First-principles data

LDA gives a stack of α-In2Se3-type Ga2Se3 (fourfold side up), α-In2Se3-type Ga2Se3 (fourfold side down) and α-In2Se3-type Ga2Se3 (fourfold side down) (bottom to top) in AcBbA BaAcB AbBcA stacking (sites lettered from the bottom, anions in capitals) (remark: not checked against measurements) a lattice constant (fixed at the lone layer's) of 3.736 Å.

optB86b-vdW predicts that bilayer WS2 (0° twist, sliding from AbA BcB to AbA CaC) (vertical pressure Pz = 0.5 GPa, site labels in bottom-up order, uppercase anions) (remark: not checked against measurements) has a lattice constant (fixed at the lone layer's) of 3.168 Å, a change in the electrostatic potential step (vacuum above minus below) of 130.8 mV, a switchable 2D polarization (half the magnitude of the change in the vertical dipole per area) of 0.579 pC/m, a 2D elastic constant C11 of one layer of 151.2 N/m and a 2D elastic constant C12 of one layer of 31.5 N/m.

LDA gives a parallel-stacked heterobilayer of SnS2 on GaS sliding from the AbbA BcA to the AbbA CaB configuration (sites labeled bottom to top, uppercase for anions and lowercase for cations, strained to the same lattice parameter) (remark: not checked against measurements) a lattice constant of 3.572 Å, a change in the electrostatic potential step (vacuum above minus below) of 67.9 mV, a switchable 2D polarization (half the magnitude of the change in the vertical dipole per area) of 0.300 pC/m, a sliding barrier (out of AbbA BcA stacking) of 17.30 meV per unit cell, a sliding barrier per area (out of AbbA BcA stacking) of 1.566 meV/Å² and a sliding barrier (out of AbbA CaB stacking) of 11.57 meV per unit cell.

r2SCAN+rVV10 predicts that a 5-layer stack of WSe2 in AbA BcB AbA BcB CbC stacking (site letters run upward through the stack, cations lowercase and anions uppercase) has a lattice constant (fixed at the lone layer's) of 3.303 Å.

rev-vdW-DF2 gives a 5-layer stack of BN in Ab Bc Ab Bc Cb stacking (site letters run upward through the stack, cations lowercase and anions uppercase) (remark: not checked against measurements) a lattice constant (fixed at the lone layer's) of 2.509 Å, an interlayer binding energy (per interface) of 21.27 meV/Å², an electrostatic potential step (vacuum above minus below) of 138.4 mV and an out-of-plane 2D polarization (positive upward) of 1.225 pC/m.

r2SCAN+rVV10 predicts that bilayer InSe (parallel, AbbA BccB → AbbA CaaC sliding) (vertical pressure Pz = 4 GPa, site labels in bottom-up order, uppercase anions) (remark: not checked against measurements) has a lattice constant (fixed at the lone layer's) of 4.005 Å, a change in the electrostatic potential step (vacuum above minus below) of 11.7 mV, a switchable 2D polarization (half the magnitude of the change in the vertical dipole per area) of 0.052 pC/m, a sliding barrier of 63.75 meV per unit cell, a sliding barrier per area of 4.589 meV/Å² and a peak interlayer shear stress of 991 MPa.

r2SCAN+rVV10 predicts that a 4-layer MoS2 film with an AbA/BcB/AbA/BaB stacking sequence (site letters run upward through the stack, cations lowercase and anions uppercase) has a lattice constant (fixed at the lone layer's) of 3.171 Å.

optB86b-vdW predicts that a parallel bilayer of WS2 on MoS2 sliding from AbA BcB to AbA CaC stacking (sites lettered from the bottom, anions in capitals, strained to a common lattice) (remark: not checked against measurements) has a lattice constant of 3.165 Å, a change in the electrostatic potential step (vacuum above minus below) of 115.9 mV and a switchable 2D polarization (half the magnitude of the change in the vertical dipole per area) of 0.513 pC/m.

r2SCAN+rVV10 predicts that a 2 QL α-In2Se3 film (octahedral sides out, tetrahedral sides in) sheared from AcBbA BcCaB to AcBbA CaAbC stacking order (under +2% biaxial strain, stacking listed bottom to top, anions in uppercase) (remark: not checked against measurements; a layer's own planes slip at some shifts, so it may keep its form only by symmetry) has a lattice constant (fixed at the lone layer's with this strain) of 4.108 Å, a change in the electrostatic potential step (vacuum above minus below) of -20.1 mV, a switchable 2D polarization (half the magnitude of the change in the vertical dipole per area) of 0.089 pC/m, an interlayer binding energy of 15.03 meV/Å² and a peak interlayer shear stress of 338 MPa.

rev-vdW-DF2 predicts that 4-layer MoSe2 with AbA BcB CbC BaB stacking (site letters run upward through the stack, cations lowercase and anions uppercase) (remark: not checked against measurements) has a lattice constant (fixed at the lone layer's) of 3.294 Å, an interlayer binding energy (per interface) of 22.73 meV/Å², an electrostatic potential step (vacuum above minus below) of -109.8 mV and an out-of-plane 2D polarization (positive upward) of -0.972 pC/m.